First-principles data

LiPrSn2 (space group Cmcm) | r2SCAN | free-carrier plasma energy without interband screening 3.29 eV | lowest principal unscreened plasma frequency 1.90 eV | lowest-energy plasmon 13.20 eV | fraction of incident sunlight absorbed by an opaque specimen 44 % | T_lum (film thickness 10 nm) 26 % | width of the hyperbolic frequency range 0.00 eV